Calculated properties

Pd adatom on free-standing single-layer hexagonal BN with a four-atom vacancy (one N plus its three nearest neighbours) and 6 O-substituted rim atoms was studied in HSE06+rVV10 on r²SCAN+rVV10 geometries (remark: the same calculation in r2SCAN+rVV10 missed its lab check), where its transition-state energy for penetration relative to the free atom equals -0.32 eV and its relative energy of the pass-through transition state (zero: adatom on pristine sheet) equals 0.67 eV.
Within RPBE on r²SCAN+rVV10 geometries, single Zr atom on free-standing graphene with a six-atom vacancy (one ring removed) whose 6 edge atoms are each terminated by one H (remark: the same calculation in r2SCAN+rVV10 missed its lab check) is found to have a transition-state energy for penetration relative to the free atom of -0.97 eV and a relative energy of the pass-through transition state (zero: adatom on pristine sheet) of 0.41 eV.